formula  space group  method  result
Y4ZnPSe2  P2/m, no. 10  r2SCAN meta-GGA  imaginary part of the interband dielectric function at 3 eV 7.1; imaginary part of the interband dielectric function at 5 eV 6.2
BaScCr2O8  P-3m1, no. 164  r²SCAN+U  calculated E_g 0.0 eV